Formula  Case  Functional  Remark  Normal stress (at 23.25% strain) [GPa]  Normal stress (at 24% strain) [GPa]
interstitially segregated B at the Σ3 (111)[1-10] STGB in bcc W  one B atom per 0.17 nm² of boundary, pulled along its normal at 0 K with the lateral lattice held, 30-site bicrystal 4.5 Å across at its narrowest with boundaries 14 Å apart, strain counted from the clean bicrystal's length, tension positive  DFT-r2SCAN  not fully relaxed  31.1  29.9